With r²SCAN, we obtain for ScHf2ZrP4 (P2/m) an interband ε_2 at 0.5 eV of 33, an interband ε_2 at 0.75 eV of 14, an interband ε_2 at 1 eV of 9.2, an interband ε_2 at 1.25 eV of 7.2, an interband ε_2 at 1.5 eV of 6.4 and an interband ε_2 at 2 eV of 7.7.
Calculations on Mg5Pt6Au (Immm) with r²SCAN yield an interband ε_2 at 3 eV of 11 and an interband ε_2 at 5 eV of 5.8.
Calculations on SrIr3Si7 (R-3c) with r²SCAN yield an interband ε_2 at 0.5 eV of 20, an interband ε_2 at 0.75 eV of 19, an interband ε_2 at 1 eV of 17, an interband ε_2 at 1.25 eV of 9.7, an interband ε_2 at 1.5 eV of 7.9 and an interband ε_2 at 2 eV of 14.
With r²SCAN, we obtain for Sc6Pb5 (Ibam) an interband ε_2 at 0.5 eV of 36, an interband ε_2 at 0.75 eV of 40, an interband ε_2 at 1 eV of 31, an interband ε_2 at 1.25 eV of 26, an interband ε_2 at 1.5 eV of 25 and an interband ε_2 at 2 eV of 21.
Calculations on Mo3PtGaN (P213) with r²SCAN yield an interband ε_2 at 3 eV of 19 and an interband ε_2 at 5 eV of 13.
With r2SCAN+rVV10, we obtain for C6H8FeN10O2S2 (C2/c) an interband ε_2 at 0.5 eV of 0.08, an interband ε_2 at 0.75 eV of 0.42, an interband ε_2 at 1 eV of 0.25, an interband ε_2 at 1.25 eV of 0.00, an interband ε_2 at 1.5 eV of 0.00 and an interband ε_2 at 2 eV of 0.44.
Calculations on LaYAgZn (P4mm) with r²SCAN yield an interband ε_2 at 3 eV of 8.5 and an interband ε_2 at 5 eV of 5.7.
With r²SCAN, we obtain for Pt2CuAg (R-3m) an interband ε_2 at 0.5 eV of 42, an interband ε_2 at 0.75 eV of 44, an interband ε_2 at 1 eV of 36, an interband ε_2 at 1.25 eV of 26, an interband ε_2 at 1.5 eV of 20 and an interband ε_2 at 2 eV of 15.